YGaCO in R-3m, #166
functional: PBEsol
static k value: 20